Calculated properties

Crystal, Space group, Method, Remark, "E_mix (ref. In3GaAs4 and Al3GaAs4, both P-43m) [meV atom⁻¹]"
AlIn2GaAs4, P-42m, B3LYP, doubtful: it includes the strain energy of another functional's geometry, 9.400